| Compound | Space group | System | Functional | Remark | Result |
|---|---|---|---|---|---|
| Ti5Te4 | I4/m | point defect S_Te, 1 of 12 replaced | BEEF-vdW | - | density of states within about 0.4 eV of the Fermi level 0.905 states/eV per atom |
| NbO | Pm-3m | point defect Ba_Nb, 1 of 12 replaced | DFT (PBEsol) | - | mean distance from the doped site to its 4 nearest neighbours 2.358 Å; change in volume per atom 5.662 % |
| Sc2SbTe | R-3m | - | PET-MAD-S 1.6 (machine-learned potential) | - | formation energy -1.26 eV/atom |
| Co2Hf3Si4 | C2/m | - | DFT (PBEsol) | - | elastic Debye temperature 436.3 K |
| VRu3 | Pm-3m | (1 1 1) facet, 8.7-Å-thick slab | rMS-RPBEl | - | density of states within about 0.2 eV of the Fermi level 0.975 states/eV per atom |
| ScInS3 | Cmc2_1 | 2D sheet, 1L | TM | - | ionization potential 6.60 eV |
| MnTa2F12 | P-1 | 2D sheet, 2L | SOGGA | - | ionization potential 6.84 eV |
| CaMnSb2 | P4/nmm | (1 0 0) facet, 6.4-Å-thick slab | hybrid DFT (HSE06) | not the ground state | magnetic moment 0.84 μB/atom |
| MoRh2Cu | I4/mmm | point defect V_Mo^×, 32-atom supercell | DFT (PBEsol) | - | density of states within about 0.4 eV of the Fermi level 0.791 states/eV per atom |
| orthorhombic PtSi | - | point defect Sn_Pt, 1 of 16 replaced | rMS-RPBEl | - | density of states within about 0.4 eV of the Fermi level 0.294 states/eV per atom |
| AlVO4 | Pnc2 | point defect N_O (next to 2 Al and 1 V), 1 of 16 replaced | hybrid DFT (HSE06) | - | lattice constant a 4.666 Å; lattice constant b 4.349 Å; lattice constant c 5.476 Å; mean distance from the doped site to its 3 nearest neighbours 1.962 Å; change in volume per atom 1.214 % |
| Sc2IrBiO8 | Cmmm | point defect Ir_Sc^×, 24-atom host supercell, chemical potentials taken from the elemental phases | DFT (r2SCAN) | not the ground state | formation energy 7.68 eV |